hybrid DFT (HSE06) run on orthorhombic CuCo5Pt2 (Cmmm, orthorhombic) (remark: doubtful: it relaxed to a cell whose proportions differ from the given one's by over 8%) finished: density of states within about 0.4 eV of the Fermi level = 0.248 states/eV per atom, spin polarisation near the Fermi level = -16.05 %, largest spin moment on one atom = 2.369 μB